First-principles data

Be2Ge2Sb3P (space group C2), carriers: both by HSE06 -> minimum vertical separation between the two lowest conduction bands near the CBM (HSE06, up to 5 eV) 0.05 eV, hole mass mh along the lowest-mass direction with the HSE06 hybrid functional 0.10 m₀, HSE06 hole effective mass along the heaviest direction 0.88 m₀, assured m*_DOS,h (HSE06) 0.25 m₀, p-type Fermi surface complexity factor calculated with the HSE06 hybrid functional 1.3, assured Nv*K* for holes (HSE06) 1.3